{"formula": "CaRhAg", "sg": "Imma", "xc": "r2SCAN", "lattice constant a [Å]": 5.459, "lattice constant b [Å]": 5.470, "lattice constant c [Å]": 7.766, "density [g/cm³]": 7.184, "mean distance to the nearest neighbour [Å]": 2.875}
{"formula": "intermetallic Hf₆AuSn", "sg": "Pm-3, no. 200", "xc": "PET-OMat-S (machine-learned potential)", "formation energy [eV/atom]": -0.3}